At the r²SCAN level, a vanadium substitutional on Si in β-Si3N4 in P6_3/m shows a nearest-neighbour V–N distance, charge state 0 of 1.85 Å, a displacement of V from the lattice site in charge state 0 of 0.09 Å, a nearest-neighbour V–N distance, charge state -1 of 1.88 Å, a displacement of V from the lattice site in charge state -1 of 0.15 Å, a nearest-neighbour V–N distance, charge state -2 of 1.98 Å and a displacement of V from the lattice site in charge state -2 of 0.18 Å.
According to DD-RSH-CAM, a vanadium substitutional on Al in Al7BN8 in Cm (ordered-alloy cell, site 4b, N coordination number 4, mean interatomic distance to these N atoms 1.90 Å) has a nearest-neighbour V–N distance, charge state -4 of 2.04 Å and a displacement of V from the lattice site in charge state -4 of 0.28 Å.